DFT results

bare TiN(100) versus amorphous Al2O3 with 7.2 OH per nm², initial uptake of MoOCl4 after the inhibitor butanal (100 Pa; a layer with a one-molecule gap in each cell wherever it stays), under 10 Pa of precursor by transition-state theory on r²SCAN+rVV10 (no better than guessing on published processes) (remark: this method missed its lab check on sticking probabilities; first steps on ideal surfaces, not a film's selectivity; one patch of a glass that a learned potential made; the slab has a lower form; this approach missed its lab check on selectivity; uptake on Al2O3 is rough; uptake on TiN(100) is rough) => log10 of the uptake rate on TiN(100) over that on Al2O3 (250 °C) 0.0, log10 of the uptake rate on TiN(100) over that on Al2O3 (400 °C) 0.0, log10 of the uptake rate on TiN(100) over that on Al2O3 (550 °C) -0.5